Computed values

## bare amorphous HfO₂ surface, tricarbonyl(2,3-dimethylbutadiene)ruthenium adsorbed, 1.19 nm² surface unit cell
r2SCAN+rVV10 results
remark: one patch of a glass that a learned potential made
non-dissociative adsorption energy (negative if bound): -1.36 eV

## clean Cu(111), tris(tert-butoxy)(hydroxy)silane adsorbed on a full inhibitor layer of butanethiol (bound by BuSH → C4H9S* + ½ H2; 6.1 per nm²), less one molecule per cell,, 1.48 nm² surface unit cell
optB88-vdW//r2SCAN+rVV10 results
remark: not checked against measurements
non-dissociative adsorption energy (negative if bound): -0.89 eV

## bare (100) face of TiN, H2 adsorbed on a full inhibitor layer of thiophene (bound by thiophene → C4H3S* + ½ H2; 3.9 per nm²), 1.78 nm² surface unit cell
RPBE//r2SCAN+rVV10 results
remark: r2SCAN+rVV10 missed its lab check on layers' densities and losses
non-dissociative adsorption energy (negative if bound): 0.00 eV

## clean W(110), tetrakis(ethylmethylamido)hafnium adsorbed on a full inhibitor layer of butanethiol (bound by BuSH → C4H9S* + ½ H2; 6.1 per nm²), 1.48 nm² surface unit cell
rev-vdW-DF2//r2SCAN+rVV10 results
remark: not checked against measurements
non-dissociative adsorption energy (negative if bound): -0.51 eV

## amorphous MoO₃ with an OH density of 4.1 nm⁻², as a model of native Mo oxide, bis(ethylcyclopentadienyl)ruthenium adsorbed on a full inhibitor layer of pyridine (bound by pyridine → C5H4N* + H*; 2.0 per nm²), less one molecule per cell,, 1.46 nm² surface unit cell
rev-vdW-DF2//r2SCAN+rVV10 results
remark: not checked against measurements; one patch of a glass that a learned potential made
non-dissociative adsorption energy (negative if bound): -0.83 eV

## disordered RuO₂ on Ru(0001) with an OH density of 3.8 nm⁻² (ruthenium native-oxide model), tetrakis(dimethylamido)molybdenum adsorbed, 1.57 nm² surface unit cell
optB88-vdW//r2SCAN+rVV10 results
remark: not checked against measurements; includes a change of the surface's moments; includes a rearrangement of the surface; its electronic state is in doubt; one patch of a glass that a learned potential made
non-dissociative adsorption energy (negative if bound): -3.50 eV

## dried amorphous SiO2, with strained, exposed Si and 1.4 free OH per nm², tetrakis(dimethylamido)hafnium adsorbed on a full inhibitor layer of aniline (bound by aniline → C6H6N* + H*; 1.4 per nm²), 1.45 nm² cell
r2SCAN+rVV10 results
remark: not checked against measurements; one patch of a glass that a learned potential made; the slab has a lower form
non-dissociative adsorption energy (negative if bound): -1.89 eV

## OH-terminated hexagonal La₂O₃(0001) at a coverage of 10.0 OH nm⁻², MoCl5 adsorbed on a full inhibitor layer of butanethiol (bound by BuSH + OH* → C4H9S* + H2O; 5.8 per nm²), 1.20 nm² surface unit cell
rev-vdW-DF2//r2SCAN+rVV10 results
remark: not checked against measurements; the slab has a lower form; the surface has many forms, and lower ones may exist
non-dissociative adsorption energy (negative if bound): -0.47 eV

## bare Ru(0001), tetrakis(dimethylamido)hafnium adsorbed on a full inhibitor layer of 1,3-diisopropylimidazol-2-ylidene (bound by IiPr → C9H15N2* + ½ H2; 1.9 per nm²), 1.57 nm² cell
r2SCAN+rVV10 results
remark: not checked against measurements
non-dissociative adsorption energy (negative if bound): -0.77 eV

## clean Rh(111), MoO2Cl2 adsorbed on a full inhibitor layer of (dimethylamino)trimethylsilane (bound by SiMe3(NMe2) → SiC5H14N* + ½ H2; 2.0 per nm²), less one molecule per cell,, 0.99 nm² surface unit cell
r2SCAN+rVV10 results
remark: not checked against measurements; r2SCAN+rVV10's magnetism here may be an artefact
non-dissociative adsorption energy (negative if bound): -2.78 eV

## a-Si₃N₄ surface bearing 4.3 NH₂ groups and 4.3 NH groups per nm², tricarbonyl(trimethylenemethane)ruthenium adsorbed on a full inhibitor layer of pinacolborane (bound by HBpin + H* → BC6H12O2* + H2; 1.7 per nm²), less one molecule per cell,, 1.16 nm² surface unit cell
rev-vdW-DF2//r2SCAN+rVV10 results
remark: not checked against measurements; one patch of a glass that a learned potential made; the slab has a lower form
non-dissociative adsorption energy (negative if bound): -0.67 eV

## distorted bare cubic TaN(100) surface, pentakis(dimethylamido)tantalum adsorbed on a full inhibitor layer of aniline (bound by aniline → C6H6N* + ½ H2; 3.9 per nm²), less one molecule per cell,, 1.54 nm² surface unit cell
rev-vdW-DF2//r2SCAN+rVV10 results
remark: not checked against measurements; its electronic state is in doubt; the ideal slab's distortion is peculiar to this cell
non-dissociative adsorption energy (negative if bound): -0.86 eV

## amorphous Al₂O₃ with 7.2 OH/nm², MoO2Cl2 adsorbed on a full inhibitor layer of trimethoxy(phenyl)silane (bound by SiPh(OMe)3 + H* → SiC8H11O2* + CH4O; 1.8 per nm²), 1.11 nm² surface unit cell
ωB97M-V//r2SCAN+rVV10 results
remark: not checked against measurements; one patch of a glass that a learned potential made; the slab has a lower form
non-dissociative adsorption energy (negative if bound): -0.88 eV